r2SCAN+rVV10 predicts that rhombohedral Zr<sub>3</sub>S<sub>5</sub>Se (R3) has an enthalpy of formation of -1.83 eV/atom.
PBEsol predicts that tetragonal Ti<sub>2</sub>Rh<sub>2</sub>AsP (P-4m2) has an enthalpy of formation of -0.96 eV/atom.
PBEsol gives rhombohedral Lu<sub>6</sub>SeS<sub>12</sub> (R-3) an enthalpy of formation of -1.53 eV/atom.
PBEsol predicts that MoCuNi2 (Pmm2) has an enthalpy of formation of 0.08 eV/atom.